Computed values

An N atom (bonded to 2 C and Al; one of 3 alike) of intact adsorbed Al(NMe2)3 on Ir(111), with a quarter layer of O in fcc hollows (2×2) (coverage 0.98 per nm²) was studied in PBEsol ΔSCF on r2SCAN+rVV10 geometries (remark: not checked against measurements), where its core-level N 1s binding-energy shift (relative to N bonded to 2 C and Al in gaseous Al(NMe2)3, after adding the adsorbate-free surface's work function) equals 0.03 eV.